DFT results

Task: estimate the hybrid DFT (HSE06) result for the (001) surface plane of Ba3NbP3O (Pnma) (Ba3P-terminated, with 2 P beneath, from the bulk band edges).
Answer: ionization potential 3.5 eV

Task: estimate the r²SCAN+rVV10 with HSE06 band edges result for the Ga vacancy (V_Ga) in AgMg2GaTe4 (silver magnesium gallium telluride) (I-42m) (growth conditions most conducive to defect formation).
Answer: formation energy with Fermi level in mid gap 2.05 eV

Q: What does r²SCAN with HSE06 band edges give for the Si vacancy (V_Si) in NaLi3SiO4 (I41/a) (remark: further charges may be stable)?
A: The unpaired electrons (charge -3) is 1 and the unpaired electrons (charge -4) is 0.00.

Task: estimate the r²SCAN+rVV10 result for the (010) surface plane of Bi3InS6 (bismuth indium sulfide) (Cmc21) (terminated by 2 S, with S and 3 Bi beneath).
Answer: surface energy 0.5 J/m²

Q: What does DFT (r2SCAN) give for a neutral P vacancy in AsPO5 (P212121) (P-rich)?
A: The unrelaxed formation energy is 15.28 eV and the change of net moment is 1 μB.

Q: What does r²SCAN+rVV10 give for the (110) surface plane of Sr4BiSbO (I4mm) (terminated by half a layer of Sr, with Sr2BiSbO beneath)?
A: The surface energy is 0.8 J/m².

Q: What does r²SCAN with HSE06 band edges give for a Zr antisite on the Ca site (Zr_Ca) in Ca2ZrO4 (calcium zirconium oxide) (Pbam) (growth conditions most conducive to defect formation) (remark: further charges may be stable)?
A: The formation energy with Fermi level in mid gap is -2.40 eV.

Task: estimate the r²SCAN+rVV10 with HSE06 band edges result for the Si vacancy (V_Si) in Sr3SiO (Pnma) (growth conditions most conducive to defect formation) (remark: further charges may be stable).
Answer: formation energy with Fermi level at valence band top (charge +3) 0.79 eV, formation energy with Fermi level at valence band top (charge +2) 0.20 eV, formation energy with Fermi level at valence band top (charge +1) 0.89 eV and formation energy with Fermi level at valence band top (charge 0) 1.59 eV

Task: estimate the r²SCAN+rVV10 result for Mg2Sn2As3P (C2).
Answer: nearest neighbours (Sn–P) 2.53 Å, nearest neighbours (Mg–P) 2.54 Å and nearest neighbours (Sn–As) 2.60 Å

Q: What does r²SCAN+U give for the (310) surface plane of Mg3NiO4 (magnesium nickel oxide) (Pm-3m) (terminated by half a layer of Mg2O2, with MgO (out of MgNiO2) and Mg2O2 beneath, from the bulk band edges)?
A: The ionization potential is 5.2 eV.

Q: What does hybrid DFT (HSE06) give for the (110) surface of LuBiO4 (C2/c) (ending in O over Bi, from the bulk band edges)?
A: The electron affinity is 5.3 eV.

Task: estimate the DFT (r2SCAN) result for the (001) surface of NbRh (Pmma) (ending in Rh over 2 Nb).
Answer: tensile surface stress averaged over directions 1.5 N/m

Task: estimate the DD-RSH-CAM result for a Te dopant on a Sb site (Te_Sb) in GeSb4S7 (P21/m) (at (0.42, 0.25, 0.88) on a 2e lattice site).
Answer: transition level above valence band (+1/-1) 1.18 eV and transition level below conduction band (+1/-1) 0.43 eV

Task: estimate the r²SCAN+U result for a substitutionally disordered alloy of Ge0.5Mo0.5O2 (P42/mnm).
Answer: mean nearest neighbour distances (Mo–O) 2.02 Å and mean nearest neighbour distances (Ge–O) 1.92 Å

Task: estimate the DFT (r2SCAN) result for the (101) surface plane of PrPtAl intermetallic (Pnma) (Pr-terminated, with Pt beneath).
Answer: surface energy 1.1 J/m²

Q: What does hybrid DFT (HSE06) give for the (510) surface plane of ordered GeTe0.2Se0.8 (C2/m) (Ge5TeSe4-terminated, with Ge5TeSe4 beneath, from the bulk band edges)?
A: The electron affinity is 4.0 eV.